Q: What does r2SCAN meta-GGA give for the (010) face of M'-type YTaO$_{4}$?
A: The surface energy is 0.8 J/m2.

Task: estimate the r2SCAN meta-GGA result for Al$_{2}$VO$_{4}$ (aluminum vanadium oxide) in P4$_{1}$22.
Answer: G 109 GPa and tensile modulus 280 GPa

Task: estimate the HSE06 hybrid DFT result for Ba$_{3}$VSe$_{5}$ (barium vanadium selenide) in P6$_{3}$/mcm.
Answer: computed minimum vertical gap between the valence and conduction bands 0.56 eV

Task: estimate the r2SCAN meta-GGA result for the (100) surface of Ti3NbTc4 in I4/mmm.
Answer: surface energy 2.8 J/m2

Q: What does r2SCAN meta-GGA give for Ruddlesden-Popper Sr$_{2}$IrO$_{4}$?
A: The G is 51 GPa and the tensile modulus is 137 GPa.

Q: What does r2SCAN meta-GGA give for Ca1 N3 Si1 Ti4 in P4/nmm?
A: The formation enthalpy is -1.5 eV atom⁻¹.

Q: What does HSE06 hybrid DFT give for LiSiB in P-6m2?
A: The computed minimum vertical gap between the valence and conduction bands is 1.44 eV.

Q: What does r2SCAN meta-GGA give for VCo$_{2}$Cu intermetallic in Fm$\bar{3}$m?
A: The formation enthalpy is 0.0 eV atom⁻¹.

Q: What does r2SCAN meta-GGA give for YbFe$_{2}$Ge$_{2}$ (ytterbium iron germanide) in I4/mmm?
A: The formation enthalpy is -0.4 eV atom⁻¹.

Q: What does r2SCAN meta-GGA give for Dy31 O48 Sb1 in R3 (remark: 4f moments left out)?
A: The net magnetic moment μ is 0.0 Bohr magnetons per atom.

Q: What does PBEsol, at the ground state's structure give for GdH$_{9}$C$_{6}$O$_{9}$ in P2$_{1}$?
A: The Ce(III) 5d level depth below E$_{C}$ (est.) is 0.52 eV.

Task: estimate the r2SCAN+rVV10 result for the (122) face of Ag1 Be5 Cu9 Si5 Te20 in I$\bar{4}$ (remark: may be polar).
Answer: surface energy 0.6 J/m2

Q: What does r2SCAN meta-GGA give for the (101) surface of ScTiCo2Si2 in P21/m (remark: on (101), next to Co, Sc, Si and Ti)?
A: The dissociative adsorption barrier of gas-phase N$_{2}$ (r2SCAN) is 0.16 eV.

Task: estimate the r2SCAN meta-GGA result for a dilute Ti solute in YGa2 in P6/mmm.
Answer: solution energy of Ti on the Y site -0.06 eV, heat of solution of titanium on the yttrium sublattice at the solubility limit 1.30 eV, volume change per Ti atom substituting for Y -10.5 Å³ and binding energy E$_{bind}$ of the Ti–vacancy pair (Ti on the Y sublattice) 0.21 eV

Task: estimate the HSE06 hybrid DFT result for Sr3Lu(BO3)3 in P63.
Answer: computed energy gap 5.5 eV

Task: estimate the r2SCAN meta-GGA result for the (10-1) surface of Cs12Ag6Bi5ICl36 in C2/m.
Answer: ionization potential (IP) 5.0 eV

Q: What does G₀W₀@r2SCAN give for calcite-type AlBO$_{3}$ in R$\bar{3}$c?
A: The computed G0W0 band gap is 9.46 eV.

Task: estimate the r2SCAN+rVV10 result for the (100) face of Cs$_{2}$TiO$_{3}$ (cesium titanium oxide) in Cmcm.
Answer: surface energy 0.3 J/m2

Task: estimate the r2SCAN meta-GGA result for the (10$\bar{1}$4) face of Ga1 Mg6 Se7 Te7 Zn7 in R3 (remark: may be polar).
Answer: surface energy 0.5 J/m2

Task: estimate the HSE06 with spin-orbit coupling result for Ba2AsF in P21/c.
Answer: bandgap calculated using HSE06 with SOC 1.94 eV, HSE06 spin splitting at the valence band maximum 0.000 meV, linear-in-k spin-splitting parameter of the valence band edge from HSE06 0.00 eV Å, HSE06 Rashba fraction of the VBM spin texture 0.00 %, HSE06 spin splitting at the conduction band minimum 0.000 meV and linear spin-splitting coefficient at the conduction band minimum (HSE06) 0.00 eV Å

Q: What does the study of a defect in DD-RSH-CAM (with r2SCAN's lattice and size correction) give for Ba-site K in Ba$_{2}$RhNbO$_{6}$ (barium rhodium niobium oxide) in Fm$\bar{3}$m?
A: The E$_{A}$ − E$_{VBM}$ of the defect (DD-RSH-CAM) is 0.86 eV and the min(E$_{T}$ − E$_{V}$, E$_{C}$ − E$_{T}$) for the deepest defect level in DD-RSH-CAM is 0.86 eV.

Task: estimate the r2SCAN meta-GGA result for Ca2 O10 Pb1 Si2 Ti1 in P$\bar{1}$.
Answer: formation enthalpy -2.8 eV atom⁻¹

Q: What does r2SCAN meta-GGA give for LiSi6N4 in P1?
A: The net magnetic moment μ is 0.0 Bohr magnetons per atom.

Task: estimate the DFT (PBEsol) result for the (110) face of Al1 Ge1 La1 O6 Sr1 in P4mm.
Answer: surface energy 1.5 J/m2

Task: estimate the r2SCAN+rVV10 result for Sr$_{2}$IrAl intermetallic in R3m.
Answer: average energy of a set of vacancies 1.52 eV

Q: What does r2SCAN meta-GGA give for MgHfB$_{3}$ (magnesium hafnium boride) in R$\bar{3}$m?
A: The area-weighted mean surface energy from the Wulff construction is 1.86 J/m2, the Wulff area fraction of the main facet family is 41 %, the flatness of the equilibrium crystal shape is 2.21, the particle elongation (Gibbs–Wulff construction) is 1, the sphericity of the Wulff shape is 0.85 and the E$_{form}$ (5 nm NP) is -0.497 eV atom⁻¹.

Q: What does DFT (PBEsol) give for C4 N1 Y1 Zr4 in I4/mmm?
A: The V/N is 13 Å^3/atom.

Task: estimate the r2SCAN+U result for the (010) face of Ni$_{2}$V$_{2}$O$_{7}$ (nickel vanadium oxide) in P2$_{1}$/c.
Answer: surface energy 0.7 J/m2

Task: estimate the G0W0 with spin-orbit coupling result for InGaAsP in R3m.
Answer: computed energy gap 1.1 eV

Task: estimate the HSE06 hybrid DFT result for Ca$_{7}$Sc$_{2}$O$_{10}$ (calcium scandium oxide) in P$\bar{1}$.
Answer: computed energy gap 5.4 eV

Q: What does HSE06 hybrid DFT give for Al2 Se1 Te2 in Pm?
A: The computed minimum vertical gap between the valence and conduction bands is 1.31 eV and the computed electronic band gap E$_{g}$ with SOC included is 1.29 eV.

Task: estimate the HSE06 hybrid DFT result for LaLuTiO$_{5}$ (lanthanum lutetium titanium oxide) in P2$_{1}$/c.
Answer: V/N 14 Å^3/atom